{"compound": "amorphous As2Se3", "system": "one NO molecule", "method": "transition-state theory on r2SCAN+rVV10", "remark": "not checked against measurements; a learned potential made the glass; the search can miss sites where the gas takes an electron or reacts; uncertain by an order of magnitude or more; a real film may be far more permeable; in some cells a lower path may be missing, or what the saddle joins is unconfirmed, or the gas is partly an ion, which semilocal DFT favours, or the gas only turns or shifts at the saddle, or the barrier is only a lower bound for its path", "decadic logarithm of the gas permeability coefficient in mol/(m s Pa), low-concentration limit, 25 °C, median of 5 model cells": -23.7, "decadic logarithm of the gas permeability coefficient in mol/(m s Pa), low-concentration limit, 200 °C, median of 5 model cells": -20.7, "decadic logarithm of the gas permeability coefficient in mol/(m s Pa), low-concentration limit, 400 °C, median of 5 model cells": -19.1}
{"compound": "GeSe2 with an amorphous structure", "system": "one He atom", "method": "transition-state theory on PBE0-D3(BJ) on r2SCAN+rVV10 geometries", "remark": "not checked against measurements; a learned potential made the glass; uncertain by an order of magnitude or more; a real film may be far more permeable", "decadic logarithm of the gas permeability coefficient in mol/(m s Pa), low-concentration limit, 25 °C, median of 5 model cells": -17.8, "decadic logarithm of the gas permeability coefficient in mol/(m s Pa), low-concentration limit, 200 °C, median of 5 model cells": -16.1, "decadic logarithm of the gas permeability coefficient in mol/(m s Pa), low-concentration limit, 400 °C, median of 5 model cells": -15.1}